According to PBEsol ΔSCF on r2SCAN+rVV10 geometries, a surface Co atom (bonded to 9 Co, and to O of the adsorbate; 0.2 Å above the adsorbate-free surface's top heavy atom) beside intact adsorbed MeSO3H on clean Co(0001) (adsorbed at a surface density of 1.19 × 10¹⁴ per cm²) (remark: its lab check passed, but had no case like this; its calibration, in a metal, may not carry over; at best metastable, as a reacted form is lower; about the mean of a spin-split line) has a Co 2p3/2 core-level binding energy relative to E_F (calibrated against one experimental peak) of 778.19 eV.